{"compound": "C36 NbZn2", "space_group": "P63/mmc", "system": "(10-12) surface", "method": "r2SCAN", "surface energy [J/m²]": 2.15}
{"compound": "BaAl2As2O7", "space_group": "R32", "method": "AFQMC on cohesion (against r²SCAN)", "correction by AFQMC to the cohesive energy [eV per atom]": -0.01}
{"compound": "LiCuIn2Se4", "space_group": "I-4", "method": "TASK", "calculated excess of the least direct gap over the band gap in TASK [eV]": 0.00}
{"compound": "FeGa", "space_group": "Pmna", "method": "r2SCAN", "density [g/cm³]": 8.04, "energy above competing phases [meV/atom]": 73, "cohesive energy [eV/atom]": 3.80, "states at Fermi level [per eV per atom]": 0.27}
{"compound": "MgCo4(TeO3)4Cl2", "space_group": "C2/c", "method": "r²SCAN+U+rVV10", "calculated least direct gap [eV]": 3.23}
{"compound": "BaRh3Sn2", "space_group": "P6/mmm", "method": "r2SCAN", "shear modulus [GPa]": 61, "Young's modulus [GPa]": 155}
{"compound": "Zn2GeSiN4", "space_group": "P21", "method": "r2SCAN", "volume [Å³ per atom]": 10.8}
{"compound": "Mn4Fe2Ga3", "space_group": "I4/mmm", "method": "r2SCAN", "volume [Å³ per atom]": 13.6}
{"compound": "Mg6Ni (100)", "space_group": "P-1", "system": "NM calculation", "method": "r2SCAN", "surface energy [J/m²]": 0.78}
{"compound": "Cd2TeSe", "space_group": "P-4m2", "system": "(112) surface", "method": "r²SCAN+rVV10", "surface energy [J/m²]": 0.40}
{"compound": "CuSbSe (120)", "space_group": "Pmn21", "method": "r²SCAN+rVV10", "surface energy [J/m²]": 0.56}
{"compound": "MgNiAs2O6", "space_group": "P1", "method": "r²SCAN+U", "formation energy [eV per atom]": -1.74}